Simulation summary

| Compound | System | Theory | Remark | Result |
|---|---|---|---|---|
| amorphous SiO2 with a free OH coverage of 1.4 per nm² | reaction Si* + CH3COOH(g) → Si(CH3COO)* + H* (on O) at a top Si atom (originally bonded to 4 O), periodic surface cell, 1.45 nm² in area | ωB97M-V//r²SCAN+rVV10 | not checked against measurements; one patch of a glass that a learned potential made; the site is in a strained three-membered ring; the surface is metastable, as it has a lower form | reaction energy of the ligand's uptake -1.78 eV |
| CH3C(C)C(CH2)CH2* dissociation to CH3C(C)C(CH)CH2* + H* at the (10-15) surface of ruthenium | - | harmonic transition-state theory on r²SCAN+rVV10//rev-vdW-DF2 | the same calculation in rev-vdW-DF2 missed its lab check on barriers | log10 of the forward rate constant in s⁻¹ (200 °C) 2.6; log10 of the forward rate constant in s⁻¹ (300 °C) 4.4; log10 of the forward rate constant in s⁻¹ (400 °C) 5.7; log10 of the backward rate constant in s⁻¹ (300 °C, per site at unit coverages) 3.8 |
| CCl⁺ + Br + 2e⁻ channel in electron ionization of gaseous CClBr | - | r²SCAN-D4//ωB97X-D3(BJ) | - | thermochemical threshold energy at 0 K 11.81 eV |
| the gas-phase dissociative electron attachment e⁻ + IrOF → IrO⁻ + F | - | r²SCAN-D4//ωB97X-D3(BJ) | not checked against measurements | thermochemical threshold energy at 0 K 3.21 eV |
| low-density a-InGaZnO4 model with ρ = 4.75 g·cm⁻³ | In atom (bonded to 5 O; 3.58 Å from the defect) at an O vacancy (charge +2; the missing O was bonded to 1 In, 1 Ga and 1 Zn; nearest metals Zn at 2.3 Å, In at 3.3 Å, Ga at 3.3 Å and In at 3.6 Å) | DFT-r2SCAN | not checked against measurements; a learned potential made the glass; without the cell's charged background, about 0.2 eV higher per unit of positive charge; with the core hole its sign may differ | initial-state In 1s binding-energy shift (relative to its element's mean in the defect-free film) -0.61 eV; initial-state In 1s binding-energy shift (relative to the same atom without the defect) 0.21 eV |
| β-Si3N4(0001) surface terminated with 6.0 NH2 and 6.0 NH per nm² | band of the symmetric N-H stretch of weakly hydrogen-bonded NH2 bonded to Si (one mode per cell) at the reacting site after the step N-H* + SiMe3Cl → N-SiMe2Cl* + CH4, computational cell 1.5 nm² in area | DFT-PBEsol | not checked against measurements; the product may have lower forms; rough, from few k-points | infrared intensity (per cell, summed over both in-plane directions) 110 km/mol |
| hafnon (HfSiO4) | Y_Si defect | DFT-HSE06 | not checked against measurements | zero phonon line (electron capture at charge 0) 5.51 eV; relaxation energy (electron capture at charge 0) 1.65 eV; mean phonon energy (electron capture at charge 0) 89 meV; classical barrier to nonradiative capture (electron capture at charge 0) 2.25 eV; emission peak if radiative (electron capture at charge 0) 3.86 eV; emission width at 300 K (electron capture at charge 0) 0.93 eV |
| gaseous Ni(NH3) | name: amminenickel | ωB97M-V//ωB97X-D3(BJ) | a ground state's spin is unsure; spin-contaminated; not a one-electron transition, so may not be a spectrum's first strong band | Ni 3d share of the orbital emptied by vertical ionization 91 %; Ni 4s share of the orbital emptied by vertical ionization 6 %; root-mean-square radius of the orbital emptied by vertical ionization 0.8 Å |
| a free-standing (111) film of 5 cation layers cut from polar orthorhombic (Pca21) HfO2 | polar axis c, with 3 H2O taken up on each face and 1 × (H⁺ taken off on the positive face and H⁺ added on the negative face) per 45 Å² cell | one-shot HSE06 on r²SCAN+rVV10 orbitals and geometries | this method missed its lab check; sensitive to the arrangement of H; the k-mesh can miss a band edge | ionisation energy (from the bulk band edge, polarization's positive face) 7.80 eV; ionisation energy (from the bulk band edge, polarization's negative face) 6.83 eV |
| gas-phase reaction CH2CHI → CH2CH + I | - | a collision-limit estimate on PBE0-D3(BJ) with Lindemann falloff | not checked against measurements | log10 of an upper bound on the rate constant in s⁻¹ (300 °C, in 100 Pa of N2) -10.2 |
| Ge(111):Cl | reaction SiH3(g) + Cl* → SiH3Cl(g) (abstraction by a radical) at a surface Ge atom, slab model with a 1.25 nm² lateral cell | HSE06-D3(BJ)//r²SCAN+rVV10 with a CCSD(T) cluster correction | not checked against measurements | adsorption energy before reaction (negative if bound) -0.17 eV; reaction energy (from the separated reactants to the separated products) -1.10 eV |
| bare TiN(100) | reaction MoO2Br2 → MoO2Br* + Br* at a full inhibitor layer of butanethiol (bound by BuSH → C4H9S* + ½ H2; 5.6 per nm²), 1.78 nm² cell, gas at 10 Pa | transition-state theory on r²SCAN+rVV10 | not checked against measurements; from a constrained structure, not a true saddle; other bonds change too; the inhibitors move aside, over an unknown barrier; the reference layer relaxed to a lower form; the top may be a constrained point on the way into the layer; with estimated vibrations | Arrhenius activation energy of the reaction from the adsorbed state (400 °C) 1.13 eV; log10 of the prefactor of the reaction from the adsorbed state in s⁻¹ (400 °C) 12.6; log10 of the rate constant of the reaction from the adsorbed state in s⁻¹ (400 °C) 4.2; log10 of the reverse rate constant in s⁻¹ (400 °C) -2.2; log10 of the forward rate per site in s⁻¹, ignoring the reverse reaction (400 °C) -6.7 |